Computed values

[r²SCAN] orthorhombic N3 P1 Si1 [Pna21]: formation energy from the elements = -0.80 eV/atom
[GGA-PBEsol] monoclinic CaHf3S6 (calcium hafnium sulfide) [C2/m]: formation energy from the elements = -1.76 eV/atom
[r²SCAN] trigonal As2 Mo1 Te2 [P3m1]: formation energy from the elements = -0.18 eV/atom
[HSE] monoclinic Ti5WO13 (titanium tungsten oxide) [P21/c]: formation energy from the elements = -2.94 eV/atom
[r²SCAN] trigonal Br6 Sb2 Sc6 Se1 [P-31m]: formation energy from the elements = -1.61 eV/atom
[r²SCAN] tetragonal Ni-Cu-Al compound NiCu2Al6 [I4/mmm]: formation energy from the elements = -0.30 eV/atom
[r²SCAN+rVV10] PbS2 [Pa-3]: formation energy from the elements = -0.37 eV/atom
[r²SCAN+U] rhombohedral Bi1 Fe1 Na1 O6 Ta1 [R3]: formation energy from the elements = -2.22 eV/atom